Computed values

When Ga2AlSbSe3 [Cm] is calculated with DFT-PBEsol, the volume is 26.6 Å^3/atom. When TaTiV₂Pd₁₂ [I4/mmm] is calculated with MACE-MPA-0 (machine-learned potential), the lowest zone-center optical phonon frequency (negative if imaginary) is 60.14 cm⁻¹. When AgSc₄AlSe₈ [P-42m] (+2.4% uniaxial deformation along [100]) is calculated with SevenNet-l3i5 (machine-learned potential), the strain energy per atom is 0.914 meV per atom and the uniaxial stress (tension positive) is 0.417 GPa. We ran vdW-DF-cx on MgZr₄InC₂ [P-6m2] and found that its theoretical E_gap is 0.00 eV. We ran Stillinger-Weber (force field) on Zn₄SSeTe₂ [P-4m2] and found that its bulk modulus B_0 is 82 GPa. We ran hybrid DFT (HSE06) on Ag₂Al₂SeS₃ [C2] and found that its formation energy from the elements is -0.86 eV/atom. We ran HISS on UPt₄B [P6/mmm] (remark: doubtful: the cells may be in different spin or electronic states, so their differences needn't come from the stated change) and found that its magnetization M is 0.34 μ_B/atom. We ran hybrid DFT (HSE06) on Zr₂Te [Cmcm] (+3% biaxial strain in (010), no Poisson relaxation) and found that its density of states N(E) averaged over approximately E_F ± 0.2 eV is 0.430 states/eV per atom, its strain energy per atom is 28.49 meV per atom and its average in-plane stress (tensile positive) is 6.425 GPa. We ran SOGGA on SrNiPdSi [R3m] and found that its volume is 19.2 Å^3/atom. We ran hybrid DFT (HSE06) on potassium hexafluorobismuthate (KBiF₆) [R-3] and found that its electron effective mass is 1.09 m_0. When RbMoTeO6 [P-31m] is calculated with DFT (r2SCAN), the volume is 17.0 Å^3/atom. When CIN [R3m] is calculated with HSE06+D3, the lattice constant a is 7.069 Å, the cell length c is 5.861 Å, the ρ is 3.004 g/cm^3, the average nearest-neighbor distance is 1.439 Å, the d_min(I–first shell) is 2.002 Å and the longest center-to-vertex distance in the I coordination polyhedron is 2.002 Å. In the lab, it shows a = 6.87, c = 6.02 Å (hexagonal).